Task: estimate the LAK result for CaCu4In (F-43m) (remark: not checked against measurements).
Answer: product of bulk resistivity and electron mean free path, ρ₀λ, for constant mean free path 11.9 ×10⁻¹⁶ Ω m²

Task: estimate the r2SCAN meta-GGA result for AuSb2 (Pa-3) (r2SCAN structure).
Answer: product of bulk resistivity and electron mean free path, ρ₀λ, for constant mean free path 16.6 ×10⁻¹⁶ Ω m²

Task: estimate the r2SCAN meta-GGA result for C15b Laves phase MgCu4Sn (r²SCAN geometry).
Answer: product of bulk resistivity and electron mean free path, ρ₀λ, for constant mean free path 23.2 ×10⁻¹⁶ Ω m²

Task: estimate the DFT (PBEsol) result for LaAuSb2 (P4/nmm) (r2SCAN structure) (remark: without dispersion, so weakly bound layers or chains may lie too far apart).
Answer: product of bulk resistivity and electron mean free path for current along a, with constant mean free path 17.5 ×10⁻¹⁶ Ω m², resistivity–mean free path product for transport along c, constant-λ approximation 104 ×10⁻¹⁶ Ω m² and ρλ (constant λ, from direction-averaged σ) 24.3 ×10⁻¹⁶ Ω m²

Task: estimate the HSE06 hybrid DFT result for SrPt2As2 (P4/nmm) (r2SCAN structure).
Answer: product of bulk resistivity and electron mean free path for current along a, with constant mean free path 12.0 ×10⁻¹⁶ Ω m², resistivity–mean free path product for transport along c, constant-λ approximation 45.8 ×10⁻¹⁶ Ω m² and ρλ (constant λ, from direction-averaged σ) 15.9 ×10⁻¹⁶ Ω m²

Task: estimate the LAK result for orthorhombic NbNiB2 (#62) (r2SCAN-relaxed structure, b < a < c).
Answer: product of bulk resistivity and electron mean free path for current along a, with constant mean free path 15.2 ×10⁻¹⁶ Ω m², ρ₀λ product along b (constant mean free path approximation) 21.1 ×10⁻¹⁶ Ω m², resistivity–mean free path product for transport along c, constant-λ approximation 51.3 ×10⁻¹⁶ Ω m² and ρλ (constant λ, from direction-averaged σ) 22.6 ×10⁻¹⁶ Ω m²

Q: What does r2SCAN + spin-orbit coupling give for orthorhombic MgAlSi (#62) (remark: not checked against measurements)?
A: The product of bulk resistivity and electron mean free path for current along a, with constant mean free path is 38.5 ×10⁻¹⁶ Ω m², the ρ₀λ product along b (constant mean free path approximation) is 10.1 ×10⁻¹⁶ Ω m², the resistivity–mean free path product for transport along c, constant-λ approximation is 13.0 ×10⁻¹⁶ Ω m² and the ρλ averaged over directions at constant λ is 14.8 ×10⁻¹⁶ Ω m².

Task: estimate the r2SCAN + spin-orbit coupling result for orthorhombic CaPtGa (#62) (r2SCAN-relaxed structure, b < a < c).
Answer: product of bulk resistivity and electron mean free path for current along a, with constant mean free path 17.6 ×10⁻¹⁶ Ω m², ρ₀λ product along b (constant mean free path approximation) 12.0 ×10⁻¹⁶ Ω m², resistivity–mean free path product for transport along c, constant-λ approximation 33.0 ×10⁻¹⁶ Ω m² and ρλ (constant λ, from direction-averaged σ) 17.6 ×10⁻¹⁶ Ω m²

Q: What does LAK give for Sc3P (Pnma) (r2SCAN structure, axes c < a < b)?
A: The product of bulk resistivity and electron mean free path for current along a, with constant mean free path is 82.0 ×10⁻¹⁶ Ω m², the ρ₀λ product along b (constant mean free path approximation) is 42.1 ×10⁻¹⁶ Ω m², the resistivity–mean free path product for transport along c, constant-λ approximation is 89.6 ×10⁻¹⁶ Ω m² and the ρλ (constant λ, from direction-averaged σ) is 63.6 ×10⁻¹⁶ Ω m².

Q: What does r2SCAN meta-GGA give for orthorhombic YNiAl4 (#63) (r2SCAN-optimized geometry with lattice parameters a < c < b)?
A: The product of bulk resistivity and electron mean free path for current along a, with constant mean free path is 12.3 ×10⁻¹⁶ Ω m², the ρ₀λ product along b (constant mean free path approximation) is 33.6 ×10⁻¹⁶ Ω m², the resistivity–mean free path product for transport along c, constant-λ approximation is 14.6 ×10⁻¹⁶ Ω m² and the ρλ (constant λ, from direction-averaged σ) is 16.7 ×10⁻¹⁶ Ω m².

Q: What does LAK give for CaPtSi (Pnma) (r2SCAN structure, axes b < a < c)?
A: The product of bulk resistivity and electron mean free path for current along a, with constant mean free path is 21.7 ×10⁻¹⁶ Ω m², the ρ₀λ product along b (constant mean free path approximation) is 12.1 ×10⁻¹⁶ Ω m², the resistivity–mean free path product for transport along c, constant-λ approximation is 16.9 ×10⁻¹⁶ Ω m² and the ρλ (constant λ, from direction-averaged σ) is 15.9 ×10⁻¹⁶ Ω m².

Q: What does r2SCAN + spin-orbit coupling give for orthorhombic Y3Pd2Si3 (#63) (crystal structure from r²SCAN, cell edges a, b, c in order of increasing length)?
A: The product of bulk resistivity and electron mean free path for current along a, with constant mean free path is 25.0 ×10⁻¹⁶ Ω m², the ρ₀λ product along b (constant mean free path approximation) is 25.0 ×10⁻¹⁶ Ω m², the resistivity–mean free path product for transport along c, constant-λ approximation is 86.6 ×10⁻¹⁶ Ω m² and the ρλ (constant λ, from direction-averaged σ) is 32.8 ×10⁻¹⁶ Ω m².

Q: What does r2SCAN + spin-orbit coupling give for hexagonal La2RhSi3 (#191) (r²SCAN geometry)?
A: The product of bulk resistivity and electron mean free path for current along a, with constant mean free path is 36.1 ×10⁻¹⁶ Ω m², the resistivity–mean free path product for transport along c, constant-λ approximation is 25.4 ×10⁻¹⁶ Ω m² and the ρλ (constant λ, from direction-averaged σ) is 31.7 ×10⁻¹⁶ Ω m².

Task: estimate the r2SCAN meta-GGA result for trigonal ZrCu2P2 (#164) (r²SCAN geometry).
Answer: product of bulk resistivity and electron mean free path for current along a, with constant mean free path 51.5 ×10⁻¹⁶ Ω m², resistivity–mean free path product for transport along c, constant-λ approximation 31.4 ×10⁻¹⁶ Ω m² and ρλ (constant λ, from direction-averaged σ) 42.4 ×10⁻¹⁶ Ω m²

Task: estimate the DFT (PBEsol) result for cubic HfSn (#198) (r²SCAN geometry) (remark: the lattice has imaginary phonons at 295 K in one or more functionals).
Answer: product of bulk resistivity and electron mean free path, ρ₀λ, for constant mean free path 15.6 ×10⁻¹⁶ Ω m²

Q: What does r2SCAN meta-GGA give for Pd3Tl2Se2 (R-3m) (r2SCAN structure)?
A: The product of bulk resistivity and electron mean free path for current along a, with constant mean free path is 21.8 ×10⁻¹⁶ Ω m², the resistivity–mean free path product for transport along c, constant-λ approximation is 24.3 ×10⁻¹⁶ Ω m² and the ρλ (constant λ, from direction-averaged σ) is 22.6 ×10⁻¹⁶ Ω m².

Q: What does DFT (PBEsol) give for Ta3B4 (Immm) (r2SCAN structure, axes a < b < c)?
A: The product of bulk resistivity and electron mean free path for current along a, with constant mean free path is 8.78 ×10⁻¹⁶ Ω m², the ρ₀λ product along b (constant mean free path approximation) is 10.7 ×10⁻¹⁶ Ω m², the resistivity–mean free path product for transport along c, constant-λ approximation is 12.5 ×10⁻¹⁶ Ω m² and the ρλ (constant λ, from direction-averaged σ) is 10.5 ×10⁻¹⁶ Ω m².

Task: estimate the TASK result for Mn5Si3-type Ti5Si3 (remark: not checked against measurements).
Answer: product of bulk resistivity and electron mean free path for current along a, with constant mean free path 27.5 ×10⁻¹⁶ Ω m², resistivity–mean free path product for transport along c, constant-λ approximation 16.0 ×10⁻¹⁶ Ω m² and ρλ averaged over directions at constant λ 22.2 ×10⁻¹⁶ Ω m²

Q: What does r2SCAN meta-GGA give for tetragonal Pd5HgAs (#123) (r²SCAN geometry)?
A: The product of bulk resistivity and electron mean free path for current along a, with constant mean free path is 14.3 ×10⁻¹⁶ Ω m², the resistivity–mean free path product for transport along c, constant-λ approximation is 12.6 ×10⁻¹⁶ Ω m² and the ρλ (constant λ, from direction-averaged σ) is 13.7 ×10⁻¹⁶ Ω m².

Q: What does DFT (PBEsol) give for hexagonal Zr3O (#182) (r²SCAN geometry)?
A: The product of bulk resistivity and electron mean free path for current along a, with constant mean free path is 32.4 ×10⁻¹⁶ Ω m², the resistivity–mean free path product for transport along c, constant-λ approximation is 10.4 ×10⁻¹⁶ Ω m² and the ρλ (constant λ, from direction-averaged σ) is 19.0 ×10⁻¹⁶ Ω m².

Q: What does r2SCAN + spin-orbit coupling give for YAlGe (Cmcm) (r2SCAN structure, axes a < c < b)?
A: The product of bulk resistivity and electron mean free path for current along a, with constant mean free path is 14.6 ×10⁻¹⁶ Ω m², the ρ₀λ product along b (constant mean free path approximation) is 30.7 ×10⁻¹⁶ Ω m², the resistivity–mean free path product for transport along c, constant-λ approximation is 23.5 ×10⁻¹⁶ Ω m² and the ρλ (constant λ, from direction-averaged σ) is 20.9 ×10⁻¹⁶ Ω m².

Task: estimate the DFT (PBEsol) result for hexagonal Zr5AlSb3 (#193) (r²SCAN geometry).
Answer: product of bulk resistivity and electron mean free path for current along a, with constant mean free path 30.6 ×10⁻¹⁶ Ω m², resistivity–mean free path product for transport along c, constant-λ approximation 25.6 ×10⁻¹⁶ Ω m² and ρλ (constant λ, from direction-averaged σ) 28.7 ×10⁻¹⁶ Ω m²

Task: estimate the r2SCAN + spin-orbit coupling result for BaCu2As2 (I4/mmm) (r2SCAN structure).
Answer: product of bulk resistivity and electron mean free path for current along a, with constant mean free path 12.9 ×10⁻¹⁶ Ω m², resistivity–mean free path product for transport along c, constant-λ approximation 24.2 ×10⁻¹⁶ Ω m² and ρλ (constant λ, from direction-averaged σ) 15.3 ×10⁻¹⁶ Ω m²

Q: What does HSE06 hybrid DFT give for hexagonal Zr5Sn3P (#193) (r²SCAN geometry)?
A: The product of bulk resistivity and electron mean free path for current along a, with constant mean free path is 30.6 ×10⁻¹⁶ Ω m², the resistivity–mean free path product for transport along c, constant-λ approximation is 17.9 ×10⁻¹⁶ Ω m² and the ρλ (constant λ, from direction-averaged σ) is 24.8 ×10⁻¹⁶ Ω m².